Calculations on NHNH on Cu(111) with r2SCAN+rVV10//rev-vdW-DF2 (remark: the same calculation in rev-vdW-DF2 missed its lab check on binding energies) yield a harmonic Gibbs free energy of adsorption at 10 Pa and 200 °C of -0.10 eV, a harmonic Gibbs free energy of adsorption at 10 Pa and 300 °C of 0.15 eV and a harmonic Gibbs free energy of adsorption at 10 Pa and 400 °C of 0.39 eV.
With rev-vdW-DF2, we obtain for Hacac adsorbed on Ir(211) (Hacac: acetylacetone (enol)) (remark: this method missed its lab check on binding energies) a harmonic Gibbs free energy of adsorption at 10 Pa and 200 °C of -0.82 eV, a harmonic Gibbs free energy of adsorption at 10 Pa and 300 °C of -0.52 eV and a harmonic Gibbs free energy of adsorption at 10 Pa and 400 °C of -0.22 eV.
With rev-vdW-DF2, we obtain for MoO3 on Mo(321) (remark: this method missed its lab check on binding energies) a harmonic Gibbs free energy of adsorption at 10 Pa and 200 °C of -5.97 eV, a harmonic Gibbs free energy of adsorption at 10 Pa and 300 °C of -5.69 eV and a harmonic Gibbs free energy of adsorption at 10 Pa and 400 °C of -5.41 eV.
With rev-vdW-DF2, we obtain for cyclo[CH(SiH3)CHCHCHCH](ads) on CoSi(100), Co/Si-terminated (remark: this method missed its lab check on binding energies; some starts fell apart, so it may be short-lived) a harmonic Gibbs free energy of adsorption at 10 Pa and 200 °C of -0.71 eV, a harmonic Gibbs free energy of adsorption at 10 Pa and 300 °C of -0.42 eV and a harmonic Gibbs free energy of adsorption at 10 Pa and 400 °C of -0.13 eV.